DFT (r2SCAN) run on N1 Na1 Se1 Ti1 in Pmmn finished: D_calc = 4.18 g/cc, cohesive energy (E_coh) = 4.73 eV atom⁻¹